Computed values

Crystal  Symmetry  Case  Functional  Remark  Result
gas-phase ligand exchange Ir(EtCp)(CO)2 + Al(CH3)3 → Ir(CH3)(CO)2 + Al(EtCp)(CH3)2  -  -  transition-state theory with Eckart tunneling on r²SCAN-D4//ωB97X-D3(BJ)  not checked against measurements  log10(k_∞/cm³ molecule⁻¹ s⁻¹) at 100 °C -30.7; log10(k_∞/cm³ molecule⁻¹ s⁻¹) at 200 °C -27.0; log10(k_∞/cm³ molecule⁻¹ s⁻¹) at 300 °C -25.0; log10(k_∞/cm³ molecule⁻¹ s⁻¹) at 400 °C -23.5
zinc-blende ZnS  -  ruthenium at an interstitial site  r²SCAN  the spin is unsure; a lower state may be missing  Ru local moment for q = 0 (PAW sphere) 1.69 μB; Ru local moment for q = -1 (PAW sphere) 0.80 μB
GaN(0001) with 0.75 ML NH2 and 0.25 ML NH3 together capping every top Ga atom  -  C atom (in CHO2, which has no bond to the surface; bonded to H and 2 O) of reacted HCOOH (split into CHO2 (with no bond to the surface) and H (on N)), coverage 0.95 per nm²  PBEsol ΔSCF on r²SCAN+rVV10 geometries  not checked against measurements; the slab has an unscreened polarization field; other products may be lower; less sure, as electrons probably drifted into a level that the hole pulls down  C 1s core-level shift relative to C bonded to H and 2 O in gas-phase HCOOH -4.05 eV
ferroelectric Pca2_1 ZrO2(001) film sandwiched between N-terminated ZrN(111) electrodes under short-circuit conditions  -  8 cation planes thick, rock-salt ZrN strained to fit the film, single domain, polarization counted from cubic fluorite  PBEsol with a finer k-mesh on r²SCAN+rVV10 geometries  the same calculation in HSE06 missed its lab check; the electrode is strained by up to 6.2%; an electrode reconstructed; an interface reacted  Schottky barrier for electrons Φ_Bn (P away from the contact) 1.85 eV; φ_Bn at the interface where P points from the film into the electrode 1.27 eV; hole Schottky barrier height with polarization pointing away from the interface 2.05 eV; hole injection barrier at the electrode to which the polarization points 2.63 eV
Nb at the Σ5 (310)[001] symmetric tilt grain boundary in fcc Ir  -  most stable site, one solute atom per 0.94 nm²  r²SCAN  -  minimum Nb-Ir distance from the solute 2.64 angstrom; net atomic charge of the Nb solute (Bader) 1.66 e; V_Voronoi of the Nb solute 14.3 Å3
reaction Ru(acac)3* → Ru(CH3C(O)CHC(CH2)O)(acac)2* + H* on Ru(0001) precovered with 3.1 C2H5 per nm²  -  1.59 nm² cell, acac: acetylacetonate  rev-vdW-DF2  -  d_TS(C-H), breaking bond 1.45 angstrom; abs(ν_imag) at the TS, rigid slab 925 cm-1; Bader charge on the adsorbate in the transition state (net) -1.24 e; ΔZPE‡ (forward) -0.13 eV
interstitial H near the SiO2/Si(001) interface  -  0.4 Å into the amorphous SiO2 from interface 1, bonded to 1 O at charge +1, bonded to 1 Si at charge -1  HSE06  one site in one model; this method missed its lab check; includes rebonding  configuration-coordinate difference ΔQ between the +1 and -1 charge states 7.5 amu^½ Å
a Ge dangling bond (backed by two O and one Ge) with added OH near the interface of GeO2 on Ge(001) (model 2)  -  1.2 Å into the amorphous GeO2 from interface 1  r²SCAN  one site in one model; this method missed its lab check  O–H interatomic distance, q = 0 0.971 angstrom; harmonic O-H stretch wavenumber, charge state 0 3677 cm-1; anharmonic ν̃(O–H) stretch, charge state 0 3491 cm-1; O-D stretch frequency in the harmonic approximation, charge state 0 2677 cm-1; anharmonic O-deuterium stretching vibrational frequency in the 0 charge state 2578 cm-1
Ca-doped polar orthorhombic Hf0.75Zr0.25O2 (Pca2₁) with Ca on 3.12% of cation sites and charge-compensating vacancies on 1.56% of O sites  -  stress-free, one quasi-random Hf23Zr8CaO63 cell, uniform polarization reversal with the polar and spacer layers swapping roles  r²SCAN+rVV10  not checked against measurements  E_reversed − E_initial (dopants fixed in place) 18.5 meV per formula unit; half the switched polarization along c 49.5 μC cm⁻²
Ta(NtBu)(NEt2)3 adsorbed on hydroxylated wurtzite ZnO(0001), with 5.6 bridging OH per nm²  -  coverage 0.69 per nm², intact  rev-vdW-DF2//r²SCAN+rVV10  not checked against measurements; partly dissociated, with a bond stretched by over 18%; the slab has an unscreened polarization field; a bond of the surface opens  E_slab+ads − E_slab − E_ads,free -1.76 eV
gallium zinc oxide (amorphous, 1 Ga per 1 Zn)  -  O atom (bonded to 1 Ga and 2 Zn; 3.52 Å from the defect) at an O vacancy (charge +2; the missing O was bonded to 1 Ga and 3 Zn; nearest metals Ga at 2.1 Å, Zn at 2.2 Å, Zn at 2.3 Å, Zn at 2.4 Å and Zn at 3.7 Å)  LAK on r²SCAN geometries  such values missed their lab check; a learned potential made the glass  ¹⁷O quadrupolar coupling constant C_Q 5.22 MHz
hydrogen-terminated germanium (111) with one Ge-H bond per top-layer atom  -  etch step (*Ge)GeH3 + *Ge-H → *Ge + *Ge + GeH4(g) (GeH4 leaving, with a neighbour's H; once the site has reacted with 2 H2), 1.25 nm² cell  rev-vdW-DF2//r²SCAN+rVV10  not checked against measurements; may include the relief of strain in an etched pit  reaction energy to the adsorbed products, before desorption 0.37 eV
HBr/Si(100) at a coverage of 3.4 HBr per nm² (starting from the clean p(2×2) buckled-dimer surface)  -  recoil ejection of H from the surface, kick along the outward normal to the H atom, which has 1 H-Si bond to the surface and lies 0.62 Å below the highest atom, 1.18 nm² cell at 0 K  r²SCAN molecular dynamics  not checked against measurements  outward kinetic energy of escaped hydrogen (estimated, 3.719 eV recoil) 0.09 eV; outward kinetic energy of escaped hydrogen (estimated, 5.224 eV recoil) 1.65 eV
monoclinic zirconia  P2_1/c  complex of substitutional tantalum on the zirconium site and substitutional carbon on the oxygen site, charge 0, spin 1/2, on the O site with 4 Zr at a mean 2.21 Å, about C1 symmetry, nucleus: Zr with 6 O at 2.04 to 2.29 Å and 1 C at 2.35 Å, 2.35 Å from the atom with the most spin  r²SCAN on HSE06 geometries  hardly checked against measurements for such a metal; this charge is never the stable one; the isotropic part is numerically unsure by about 3 MHz; the isotropic part lacks core polarization; in a test radical the isotropic part was over 25% off the all-electron value  isotropic component of the ⁹¹Zr hyperfine tensor -56.4 MHz
otherwise H-terminated (110) face of diamond  -  reaction CH3* → CH2* + H* (decomposition of an adsorbed fragment; the group's H moves to a surface C atom that is bonded to its site) at two bonded surface atoms (C-CH3 and bare C), 1.07 nm² cell  transition-state theory on r²SCAN+rVV10  this method missed its lab check on barriers  log_10 of the elementary rate constant k in s⁻¹ for passage over the barrier at T = 700 °C 5.0; log_10 of the elementary rate constant k in s⁻¹ for passage over the barrier at T = 900 °C 6.4; log_10 of the elementary rate constant k in s⁻¹ for passage over the barrier at T = 1100 °C 7.4
aluminum nitride  -  complex of the aluminum vacancy and substitutional zirconium on the aluminum site, charge +1, spin 3/2, about Cs symmetry, nucleus: Zr with 5 N at 1.96 to 2.93 Å, part of the defect, 4.45 Å from the atom with the most spin  HSE06  the ground state is unsure; the isotropic part lacks core polarization  Zr-91 spin-dipolar hyperfine constant A_dip (A∥ = A_iso + 2A_dip) -0.29 MHz